Task: estimate the ωB97X-D3(BJ) result for the gas-phase reaction Hf(CH3O)(MeCp)2(CH3) + SiH(NH2)3 → HfH(MeCp)2(CH3) + Si(NH2)3(OCH3) (second reactant: a molecular model of a hydride on nitride; surface modeled: silicon nitride).
Answer: molar reaction entropy Δ_rS at T = 298 K and p = 1 bar 13.5 J/(mol K) and change in zero-point energy on reaction -3.0 kJ mol⁻¹